DFT results

monoclinic Ni₃Ti₂ (space group No. 12) by HSEsol (remark: doubtful: it relaxed to a cell whose proportions differ from the given one's by over 8%) → computed electronic band gap 0.0 eV
tetragonal NbAlO₄ (space group No. 109), shear strain of +2.25% between the [001] and [100] directions by TM → computed electronic band gap 2.2 eV